{"compound": "BeSe", "space_group": "P4/nmm", "system": "neutral beryllium vacancy, calculated in a cell of 64 atoms", "method": "PBEsol+D3(BJ)", "remark": "doubtful: the moment doesn't fit the electron count, so bands are partly filled on this k-mesh", "total magnetization of the cell [μB]": 1.188, "largest on-site spin moment [μB]": 0.099}
{"compound": "TiHf4SSe9", "system": "neutral hafnium vacancy (site 1 of 4) in a sheet, calculated in a cell of 30 atoms", "method": "PBEsol+SOC", "remark": "doubtful: the moment doesn't fit the electron count, so bands are partly filled on this k-mesh", "total magnetization of the cell [μB]": 0.661, "largest on-site spin moment [μB]": 0.300, "maximum absolute site-resolved orbital moment m_orb [μB]": 0.010}
{"compound": "CdPb2Te3", "space_group": "P-3m1", "system": "neutral tellurium vacancy (next to 3 Cd and 3 Pb), calculated in a cell of 24 atoms", "method": "DFT-LDA", "total magnetization of the cell [μB]": 0.000, "largest on-site spin moment [μB]": 0.000}
{"compound": "ordered Rb0.5Li0.5Cl", "space_group": "Cmcm", "system": "neutral rubidium vacancy, calculated in a cell of 48 atoms", "method": "r2SCAN+D3(BJ)", "remark": "doubtful", "total magnetization of the cell [μB]": 1}
{"compound": "tetragonal TiSrO3", "space_group": "I4/mcm", "system": "neutral hydrogen interstitial, calculated in a cell of 40 atoms", "method": "r²SCAN", "remark": "doubtful", "total magnetization of the cell [μB]": 0.487, "largest on-site spin moment [μB]": 0.067}
{"compound": "PH4I", "space_group": "P4/nmm", "system": "tin incorporated on the phosphorus sublattice, substituted fraction x = 1/8", "method": "DFT-LDA", "total magnetization of the cell [μB]": 0.987, "largest on-site spin moment [μB]": 0.108}
{"compound": "hexagonal GaYO3", "space_group": "P63cm", "system": "rhenium incorporated on the gallium sublattice, substituted fraction x = 1/6", "method": "r2SCAN+rVV10", "total magnetization of the cell [μB]": 4, "largest on-site spin moment [μB]": 2.046}
{"compound": "3R-GaCuO2", "system": "manganese incorporated on the copper sublattice, Mn doping level: 14.3%", "method": "GAM", "total magnetization of the cell [μB]": 4.074, "largest on-site spin moment [μB]": 4.051}